Cs5 F13 Ti1 Zr1 (P3m1) by DFT-r2SCAN → mass per unit volume 3.77 g/cc, decomposition energy ΔE_d (compound minus competing phases) 43 meV atom⁻¹, energy of cohesion 4.77 eV/atom
Hf2MoO7 (P21/c) by r2SCAN+rVV10 → mass per unit volume 8.05 g/cc, decomposition energy ΔE_d (compound minus competing phases) 52 meV atom⁻¹
Ca1 O5 Sc2 Sr1 (P2₁/m) by DFT-r2SCAN → mass per unit volume 4.26 g/cc, decomposition energy ΔE_d (compound minus competing phases) 29 meV atom⁻¹, energy of cohesion 6.43 eV/atom
Au1 Fe1 Ni2 (P1̄) by DFT-r2SCAN → mass per unit volume 12.09 g/cc, decomposition energy ΔE_d (compound minus competing phases) 39 meV atom⁻¹, energy of cohesion 4.40 eV/atom, DOS at E_F 0.51 per eV per atom
O5 Si1 Te1 (P2₁) by r2SCAN+rVV10 → mass per unit volume 4.71 g/cc, decomposition energy ΔE_d (compound minus competing phases) 9 meV atom⁻¹, energy of cohesion 4.96 eV/atom
Bi2 O3 (P6₄) by DFT-r2SCAN → mass per unit volume 5.49 g/cc, decomposition energy ΔE_d (compound minus competing phases) 248 meV atom⁻¹, energy of cohesion 3.65 eV/atom [measured: Bi2 O3 (monoclinic, P21/c): density = 9200 kg/m³, cohesive energy = 3.573 eV per atom (0 K)]
Cu2 Fe1 Hf1 (P1) by DFT-r2SCAN → mass per unit volume 10.90 g/cc, decomposition energy ΔE_d (compound minus competing phases) 19 meV atom⁻¹, energy of cohesion 4.88 eV/atom, DOS at E_F 0.52 per eV per atom
CuNi4O5 (I4/mmm) by r2SCAN+U → mass per unit volume 6.85 g/cc
Ga1 I6 Re1 (P1̄) by r2SCAN+rVV10 → mass per unit volume 5.09 g/cc, decomposition energy ΔE_d (compound minus competing phases) 26 meV atom⁻¹, energy of cohesion 2.75 eV/atom
Th2COTe (I-4m2) by r2SCAN+rVV10 → mass per unit volume 9.30 g/cc, decomposition energy ΔE_d (compound minus competing phases) -34 meV atom⁻¹, energy of cohesion 7.20 eV/atom
Be1 Ga2 Te2 (P3m1) by r2SCAN+rVV10 → mass per unit volume 5.23 g/cc, decomposition energy ΔE_d (compound minus competing phases) 216 meV atom⁻¹, energy of cohesion 3.13 eV/atom, DOS at E_F 0.10 per eV per atom
MgSiP2 (Pna21) by DFT-r2SCAN → mass per unit volume 2.27 g/cc, decomposition energy ΔE_d (compound minus competing phases) -74 meV atom⁻¹, energy of cohesion 3.82 eV/atom [measured: MgSiP2 (chalcopyrite, I-42d): density = 2.3 g/cm³ (298 K, X-ray)]
C2 Mn9 N4 (P4₂/mnm) by r2SCAN+rVV10 → mass per unit volume 6.26 g/cc, decomposition energy ΔE_d (compound minus competing phases) 76 meV atom⁻¹, energy of cohesion 4.77 eV/atom, DOS at E_F 0.28 per eV per atom
Sc1 Si3 Y3 (P6₃/mcm) by DFT-r2SCAN → mass per unit volume 3.56 g/cc, decomposition energy ΔE_d (compound minus competing phases) 188 meV atom⁻¹, energy of cohesion 5.01 eV/atom, DOS at E_F 0.40 per eV per atom
LiNbO3-type MgGeO₃ by DFT-r2SCAN → mass per unit volume 5.09 g/cc, decomposition energy ΔE_d (compound minus competing phases) 79 meV atom⁻¹, energy of cohesion 5.09 eV/atom [measured: MgGeO3 (ilmenite, R-3): density = 4.97 g/cm³]
Mo1 O5 Sb1 (C2/c) by r2SCAN+rVV10 → mass per unit volume 5.64 g/cc, decomposition energy ΔE_d (compound minus competing phases) 47 meV atom⁻¹, energy of cohesion 5.11 eV/atom
Bi2 O4 Pd1 (P2₁/c) by r2SCAN+rVV10 → mass per unit volume 9.30 g/cc, energy of cohesion 4.14 eV/atom [measured: Bi2 O4 Pd1 (tetragonal, Bi2CuO4 type, P4/ncc): density = 8.937 g/cm³ (X-ray density, X-ray diffraction)]
Cd1 Hf1 Li2 Mg1 O5 (C2) by DFT-r2SCAN → mass per unit volume 6.40 g/cc, decomposition energy ΔE_d (compound minus competing phases) 68 meV atom⁻¹, energy of cohesion 5.23 eV/atom
Sc1 Si1 (Cmcm) by DFT-r2SCAN → mass per unit volume 3.19 g/cc, decomposition energy ΔE_d (compound minus competing phases) 107 meV atom⁻¹, energy of cohesion 5.11 eV/atom, DOS at E_F 0.50 per eV per atom [measured: Sc1 Si1 (CrB type, Cmcm): density = 3.36 g/cm³]
As2 Ge1 Pd1 (P2₁2₁2₁) by r2SCAN+rVV10 → mass per unit volume 7.24 g/cc, decomposition energy ΔE_d (compound minus competing phases) 17 meV atom⁻¹, energy of cohesion 3.91 eV/atom, DOS at E_F 0.06 per eV per atom
Ag1 Ge1 Sn2 Ta2 Ti1 Zn1 (P4/nmm) by DFT-r2SCAN → mass per unit volume 10.06 g/cc, decomposition energy ΔE_d (compound minus competing phases) 187 meV atom⁻¹, energy of cohesion 4.49 eV/atom, DOS at E_F 0.45 per eV per atom
Y2AgNiO5 (C2/m) by r2SCAN+U → mass per unit volume 5.49 g/cc, decomposition energy ΔE_d (compound minus competing phases) 131 meV atom⁻¹
Ga1 N5 Si1 Ti2 (P1̄), no spin by DFT-r2SCAN → mass per unit volume 4.24 g/cc, energy of cohesion 5.81 eV/atom, DOS at E_F 0.174 per eV per atom
La2 Ni1 S5 Zn1 (P4/ncc) by r2SCAN+rVV10 → mass per unit volume 4.45 g/cc, decomposition energy ΔE_d (compound minus competing phases) 200 meV atom⁻¹, energy of cohesion 4.92 eV/atom